| Crystal | Space group | System | Method | Remark | Result |
|---|---|---|---|---|---|
| Mg2GaGe | P21/m | neutral Ge vacancy, 32-atom cell, from the pure elements | HSE06 | doubtful: it includes the strain energy of another functional's geometry | ΔEf 1.03 eV |
| Na2CdSiS4 | I-42m | - | AM05 | - | me* 0.29 mₑ |